Within r2SCAN ΔSCF on r2SCAN+rVV10 geometries, a surface Hf atom (bonded to 6 O, and to Br of the adsorbate; 1.1 Å below the adsorbate-free surface's top heavy atom) beside intact adsorbed HBr on bare (-111) surface of monoclinic HfO2 (coverage 0.76 per nm²) (remark: its lab check passed, but had no case like this; at best metastable, as a reacted form is lower; less sure for a transition metal in a compound) is found to have a XPS chemical shift of Hf 4f7/2 from the substrate component of 0.28 eV, an initial-state Hf 4f7/2 chemical shift referenced to the substrate signal of 0.23 eV and a final-state (screening) contribution to the Hf 4f7/2 binding energy shift from the substrate line of 0.05 eV.